1. CaVSi<sub>2</sub>O<sub>6</sub> (C2/c): r2SCAN+U (remark: without LO-TO splitting) highest zone-center phonon frequency 1053 cm⁻¹